First-principles data

Task: estimate the r²SCAN+rVV10 result for a single copper adatom on copper (100) with germanium on a quarter of the top-layer lattice sites (remark: the added element's arrangement is assumed).
Answer: place-exchange energy with a surface atom -0.332 eV

Q: What does r²SCAN+rVV10 give for the Cu monomer on W(110) with a quarter of the first-layer atoms replaced by Ga (remark: the added element's arrangement is assumed)?
A: The place-exchange energy with a surface atom is 0.076 eV.

Q: What does r²SCAN+rVV10 give for a Ru adatom on a pseudomorphic monolayer of Cu on Ru(0001) (remark: the adatom is metastable, as it's lower once it enters or rearranges the surface; it's partly embedded in the top layer; the added element's arrangement is assumed)?
A: The place-exchange energy with a surface atom is -1.152 eV.

Q: What does r²SCAN+rVV10 give for a single Co adatom on Mo(110) covered by one pseudomorphic Ag layer (remark: the clean slab's structure differs between functionals; the added element's arrangement is assumed)?
A: The place-exchange energy with a surface atom is -1.310 eV.

Task: estimate the r²SCAN+rVV10 result for the Mo monomer on Ta(110) with a quarter of the first-layer atoms replaced by Au (remark: the added element's arrangement is assumed).
Answer: place-exchange energy with a surface atom -1.611 eV